{"compound": "Tl6I5Cl", "space_group": "C2/m", "method": "r²SCAN+rVV10", "Bader volume averaged over Tl sites [Å^3]": 33.4, "Bader volume averaged over I sites [Å^3]": 49.3, "Bader volume averaged over Cl sites [Å^3]": 33.2}